Calculated properties

Compound & Symmetry & Case & Functional & Remark & Result \\
\hline
a stack of amorphous HfO2 between Ru(0001) electrodes & - & - & HSE06 hybrid DFT & one small model of the interface; run without spin & net electron gain of the electrode per interface area, Bader partitioning -0.27 per nm² \\
reaction Ru(acac)3* → Ru(CH3C(O)CHC(CH2)O)(acac)2* + H* on Ru(0001) precovered with 1.3 acac per nm² & - & 1.59 nm² cell, acac: acetylacetonate & harmonic transition-state theory on r²SCAN+rVV10//rev-vdW-DF2 & the same calculation in rev-vdW-DF2 missed its lab check on clean surfaces' barriers; may be too fast, as any rise to the separated fragments isn't counted & log10 k$_{fwd}$ (s⁻¹) at 200 °C 12.4; log10 k$_{fwd}$ (s⁻¹) at 300 °C 12.4; log10 k$_{fwd}$ (s⁻¹) at 400 °C 12.5 \\
A15 Mo3Si & Pm-3n & (111) top surface, current in that plane and perpendicular to [10-1], single crystal with fully diffuse surfaces & r²SCAN + a Boltzmann size-effect model & not checked against measurements; its bulk resistivity comes from a calculation that missed its lab check & resistivity of a 5 nm wide square wire at 295 K 30.9 micro-ohm cm; resistivity of a 10 nm wide square wire at 295 K 21.7 micro-ohm cm; resistivity of a 20 nm wide square wire at 295 K 17.1 micro-ohm cm \\
Ru single atom on divacancy-defective freestanding h-BN monolayer & - & adatom binding site, substrate supercell of 70 atoms & r²SCAN+rVV10 & - & HOMO level, with the atom-side vacuum level as zero -4.72 eV; LUMO energy referenced to vacuum at the atom-bearing face -3.38 eV \\
the gas-phase reaction Al(CH3)3 + cyclo[NHSiH2NHSiH2] → Al(cyclo[NSiH2NHSiH2])(CH3)2 + CH4 & - & second reactant: a molecular model of a silazane ring of two Si; surface modeled: silicon nitride & r²SCAN-D4//ωB97X-D3(BJ) & not checked against measurements; a structure keeps a stray imaginary mode & heat of reaction ΔH at 298 K -126.7 kJ/mol \\
a vacancy of O at the 180° domain wall on (100) in tetragonal PbTiO3 & - & with a and b clamped to SrTiO3, charge +2, defect at (0.5, 0.5, 0) of the non-polar parent's cell, one defect per 65 Å² of wall, wall moving held flat & HSE06 on r²SCAN+rVV10 geometries & not checked against measurements; the defect partly reverses its neighbours; uncorrected for its images' field, which can attract the wall; may not be converged with the cell's length & domain-wall step barrier through the defect, easier direction 0.253 eV; barrier to the wall stepping through the defect in the less favourable direction 0.253 eV; E$_a$ for domain-wall motion past the defect (overall, easy direction) 0.683 eV; overall migration barrier of the domain wall past the defect in the harder direction 0.687 eV \\
a single Ru adatom on one layer of pseudomorphic Zn on Cu(100) & - & - & transition-state theory on RPBE & not checked against measurements; the adatom is metastable, as it's lower once it enters or rearranges the surface; the adatom is partly embedded, or the surface buckles under it; functionals disagree on its spin; the added element's arrangement is assumed; the prefactor is assumed, and may be tenfold off & atomic exchange rate per path, adatom with surface atom, at 25 °C 160000 s⁻¹; atomic exchange rate per path, adatom with surface atom, at 100 °C 6.7e+06 s⁻¹; atomic exchange rate per path, adatom with surface atom, at 250 °C 5.2e+08 s⁻¹; atomic exchange rate per path, adatom with surface atom, at 400 °C 6.1e+09 s⁻¹ \\
amorphous InGaZnO$_4$ (a-InGaZnO$_4$) & - & O atom (bonded to 1 In, 2 Ga and 1 Zn at 1.86 to 2.27 Å), defect-free quenched configuration #6 & HSE06 on r²SCAN geometries & such values missed their lab check; a learned potential made the glass & ¹⁷O quadrupolar coupling constant C_Q -2.49 MHz \\
hydroxylated β-Ga2O3(010), with 5.8 terminal OH and 5.8 bridging OH per nm² & - & band of the antisymmetric Ga-O stretch of OH bonded to two Ga (mixed with the skeletal bend at OH bonded to two Ga; Ga-O stretch of OH bonded to Ga; 8 modes per cell), 1.4 nm² cell & r²SCAN+rVV10 & - & ⟨d⟩ of the stretching bonds 1.895 Å \\
isolated system of one neutral vanadium atom and one neutral yttrium atom & - & lowest-lying state found, unrestricted orbitals & scalar-relativistic CCSD(T) & unlike r2SCAN's & N↑ − N↓ at 2.2 Å separation 6 \\
Ag & Fm-3m, cubic & free-standing (111) nanofilm (thickness 4.98 nm), 21-atomic-layer-thick film & RPBE on rescaled r²SCAN geometries & - & electronic density of states at the Fermi energy, N(E$_F$) 0.282 states/(eV atom) \\
decomposition of surface-bound CH$_3$CCH$_2$ to surface-bound CH$_3$CCH and hydrogen adatom on W(110) & - & - & r²SCAN+rVV10//rev-vdW-DF2 & the same calculation in rev-vdW-DF2 missed its lab check; the saddle is mainly another motion than the bond's breaking & activation energy from the adsorbed reactant 0.02 eV \\
bare Mo(110) & - & MoO2Cl2 adsorbed on a full inhibitor layer of N,N-dimethylaniline (bound by PhNMe2 → C8H10N* + ½ H2; 2.0 per nm²), less one molecule per cell,, 1.54 nm² cell & r²SCAN+rVV10 & not checked against measurements & adsorption energy for molecular (undissociated) adsorption, negative if favorable -4.74 eV \\
a free-standing (111) film of 5 cation layers cut from monoclinic (P21/c) ZrO2 & - & 1×2 cell, bare & r²SCAN+rVV10 & not checked against measurements & mean cation q$_{Bader}$ (cation layer 1 from the surface, two-face average) 2.63 e; mean cation q$_{Bader}$ (cation layer 2 from the surface, two-face average) 2.67 e; mean cation q$_{Bader}$ (cation layer 3 from the surface, two-face average) 2.67 e \\
Si-I & - & Ta at a substitutional site, charge 0, spin 1/2, about D2d symmetry, nucleus: Si with 4 Si at 2.35 to 2.36 Å, 3.9 Å from the atom with the most spin, mean of 8 alike & HSE06 hybrid DFT & - & local spin population from Voronoi analysis 0.012 electrons; l = 0 projected spin population in the atom's PAW sphere 0.003 electrons; p-orbital spin population in the atom's PAW sphere 0.004 electrons \\
hydroxylated monoclinic HfO2(-111), with 2.3 terminal OH and 2.3 bridging OH per nm² & - & reaction O-H* + Ru(EtCp)2 → O-Ru(EtCp)* + EtCpH (first ligand exchange), 1.31 nm² cell & rev-vdW-DF2//r²SCAN+rVV10 & not checked against measurements; the reference surface relaxed to a lower form & adsorption energy of the reactant before it reacts (negative values mean binding) -0.85 eV; E(separated products) − E(separated reactants) 1.86 eV; reaction energy at the most stable site found, from separated reactants to separated products 0.77 eV; reaction energy excluding product desorption (separated reactants to adsorbed products) 0.69 eV; energy needed to release the adsorbed product into the gas phase 1.18 eV \\
decomposition of SiF$_2$* to SiF* + F* over silicon-terminated C54 TiSi$_2$(111) with additional preadsorbed silicon (17.6 atoms/nm²) & - & slab area 1.36 × 10⁻¹⁴ cm² per cell & harmonic transition-state theory on optB88-vdW//rev-vdW-DF2 & the same calculation in rev-vdW-DF2 missed its lab check on clean surfaces' barriers; the surface itself rearranges; the layer rearranges into a lower form than its reference; the layer has a lower arrangement that the search missed; the barrier may be far too high, as the path may not begin at the reactant's lowest pose; the search may have missed a lower arrangement of the layer & log10 k$_{fwd}$ (s⁻¹) at 200 °C -3.2; log10 k$_{fwd}$ (s⁻¹) at 300 °C -0.4; log10 k$_{fwd}$ (s⁻¹) at 400 °C 1.5; lg(k$_{rev}$/s⁻¹) at 300 °C, site-normalised, unit coverages 1.4 \\
one Re atom on unsupported monolayer h-BN with a four-atom pore (one N and its three neighbours missing) & - & - & RPBE on r²SCAN+rVV10 geometries & the same calculation in r2SCAN+rVV10 missed its lab check & energy of the most strongly bound site measured from the adatom state on the pristine sheet -8.43 eV \\
anatase-phase TiO$_2$ doped with 1 Ti-site and 1 interstitial Mg per 8-formula-unit cell & - & most stable configuration found, fully relaxed cell, P1 symmetry, ideal anatase axes with a ≤ b & DFT-LDA & not checked against measurements; the cell is polar, so this may be a frozen ferroelectric's response; includes local shifts around the defects & point-charge polarization with formal ionic charges 8.9 μC cm⁻² \\
bare rutile SnO2(110) & - & surface O atom (bonded to 2 Sn, and to Mo of the adsorbate; 0.1 Å below the adsorbate-free surface's top heavy atom) beside the adsorbed product of the step MoO2Cl2 → MoO2Cl* + Cl*, coverage 0.78 per nm² & r²SCAN ΔSCF on r²SCAN+rVV10 geometries & its lab check passed, but had no case like this; the product may have lower forms & O 1s core-level binding energy (CLBE, from the surface's pre-adsorption vacuum level, aligned to one measured peak) 537.24 eV; ΔE$_B$(O 1s) relative to the substrate line 0.30 eV; initial-state O 1s chemical shift referenced to the substrate signal 0.44 eV; final-state component of the O 1s CLS (referenced to the substrate line) -0.14 eV \\
P42/nmc-phase Hf$_{0.5}$Zr$_{0.5}$O$_2$ whose cation sites are 12.5% La and whose O sites are 3.12% vacant, the vacancies compensating the dopant & - & coherent with the (111) plane of the polar phase at +2% biaxial strain, in its own most stable orientation, one SQS supercell (Hf$_{14}$Zr$_{14}$La$_4$O$_{62}$) & r²SCAN+rVV10 & not checked against measurements; the tetragonal cell is distorted, and is tetragonal only on average & calculated bandgap (counting any defect levels) 4.35 eV \\
amorphous InGaO_x (In/Ga = 1/2) & - & In atom (neighbours O at 2.12, 2.15, 2.19, 2.20 and 2.35 Å; H at 1.97 Å; nearest metal Ga at 3.02 Å; 1.97 Å from the defect) at an O vacancy holding two H (charge 0; as two H on metals; the missing O was bonded to 1 In and 2 Ga; nearest metals Ga at 1.9 Å, In at 2.4 Å, In at 3.1 Å, Ga at 3.3 Å and Ga at 3.4 Å) & HSE06 on r²SCAN geometries & such values missed their lab check, which had only other elements; a learned potential made the glass; includes a lasting rearrangement of the glass & QCC C_Q for In-115 -139 MHz; EFG tensor asymmetry 0.33 \\
α-Al$_2$O$_3$ & - & oxygen–aluminum divacancy, charge -1, atom: Al with 6 O at 1.83 to 1.98 Å, 2.4 Å from the defect & PBEsol ΔSCF on r²SCAN geometries & such values missed their lab check, which had only other elements & E$_B$(Al 2p) − E$_B$(Al 2p, perfect crystal) -1.09 eV \\
amorphous Si$_3$N$_4$ surface with 4.3 NH$_2$ nm⁻² and 4.3 NH nm⁻² & - & full inhibitor layer of imidazole (bound by imidazole → C3H3N2* + H*, opening a bond of the surface), 1.7 molecules per nm² in a 1.16 nm² surface cell & ωB97M-V//r²SCAN+rVV10 & r2SCAN+rVV10 missed its lab check on layers' densities and losses; one more molecule would fit; one patch of a glass that a learned potential made; sensitive to the site; the slab has a lower form; this layer may not form & mean per-molecule reaction energy (ΔE) -1.35 eV; ΔE$_{rxn}$ for re-adsorbing the most weakly bound molecule -1.28 eV \\
near-interface V_N, Si$_3$N$_4$ on the polar faces of Al$_{0.25}$Ga$_{0.75}$N & - & 3.7 Å into amorphous Si$_3$N$_4$ from interface 2 (N face, (000-1), of Al$_{0.25}$Ga$_{0.75}$N), site bonded to 3 Si & HSE06 hybrid DFT & one site in one model; includes a wider rearrangement of the stack; the carrier is trapped on other atoms nearby; the defect moves or rebonds away from this site; not converged with the cell's size; this method missed its lab check & +3/0 CTL relative to the Al$_{0.25}$Ga$_{0.75}$N VBM 1.69 eV; trap depth below the Al$_{0.25}$Ga$_{0.75}$N conduction band edge, +3/0 transition 2.04 eV; ε(+3/0) − E$_{VBM}$, a-Si$_3$N$_4$ 1.05 eV; trap level (+3/0) below E$_C$ of a-Si$_3$N$_4$ 3.39 eV \\
gaseous TeOF3 & - & name: trifluorooxotellurium & ωB97M-V//ωB97X-D3(BJ) & a ground state's spin is unsure & energy of the relaxed cation relative to the cation at the neutral geometry -1.56 eV \\
cyclo[C(CH$_3$)(SiI$_3$)CHCHCHCH]* on Si-terminated PtSi(011) (lattice axes b < a < c) & - & - & detailed balance with unit sticking on rev-vdW-DF2 & this method missed its lab check on binding energies & log10 k$_{des}$ (s⁻¹) at 200 °C 0.5; log10 k$_{des}$ (s⁻¹) at 300 °C 3.9; log10 k$_{des}$ (s⁻¹) at 400 °C 6.2 \\
SiO$_2$/4H-SiC (polar faces, model 4) & - & C atom (bonded to 3 Si at 1.78 to 1.79 Å; 2.1 Å from the defect's centre; 6.0 Å into the 4H-SiC from the interface at the C face (000-1) of 4H-SiC) at a Si vacancy (charge -3; spin moment 1 μB; 3.9 Å into the 4H-SiC from the interface at the C face (000-1) of 4H-SiC) in a stack & r²SCAN ΔSCF on HSE06 geometries & atoms' shifts narrowly missed their lab check; one small model of the interface; the mean of any spin-split line & C 1s core-level shift relative to the same atom in the defect-free structure -3.00 eV \\
GeSi3 & P-4m2 & Li on Ge's site, an ordered alloy & DD-RSH-CAM & this method missed its lab check on levels & 0–0 transition energy for hole capture starting from charge state -1 0.47 eV \\
methylated amorphous SiO2 (a model of SiOCH), with 2.8 Si-CH3 and 1.4 OH per nm², carrying the product of O-H* + Ru(EtCp)(dmpd) → O-Ru(EtCp)* + Hdmpd & - & reaction Ru(EtCp)* + H2 → RuH* + EtCpH, 1.45 nm² surface unit cell, gas-phase pressure of 10 Pa & transition-state theory on rev-vdW-DF2//r²SCAN+rVV10 & not checked against measurements; a structure isn't fully relaxed; from a constrained structure, not a true saddle; one patch of a glass that a learned potential made; the precursor's own reaction is doubtful; the slab may have a lower form; with estimated vibrations & log10 of net reaction events per site per second at 150 °C, disregarding competing reactions -37.6; log10 of net reaction events per site per second at 250 °C, disregarding competing reactions -28.9; log10 of net reaction events per site per second at 350 °C, disregarding competing reactions -23.1; log10 of net reaction events per site per second at 450 °C, disregarding competing reactions -18.9 \\
gas-phase dissociation AlMe3(CO) → AlMe3 + CO & - & - & r²SCAN-D4//ωB97X-D3(BJ) & not checked against measurements & D_0 0.37 eV \\
WSi$_2$ thermal ALD with alternating W(CH$_3$)$_6$ and SiH$_3$Cl pulses, W(CH$_3$)$_6$ first, on Si-terminated tetragonal WSi$_2$(112) & - & doses: 10 Pa for 2 s then 100 Pa for 10 s, with 5 s purges & a mean-field microkinetic model on rev-vdW-DF2 (worse than guessing on published processes) & this model missed its lab check; growth from the precursor alone may be false; the model has no sink for the precursor's carbon, so any that stays limits growth; some by-products' volatility is assumed; saturation is unsure, as dense layers rebuild the surface; no growth of WSi2, with solid SiC favoured; that may be false, as this functional puts deposition too far uphill & net number of Si atoms deposited per unit area per cycle at 100 °C 0.00 atoms/nm²; net number of W atoms deposited per unit area per cycle at 100 °C 0.00 atoms/nm² \\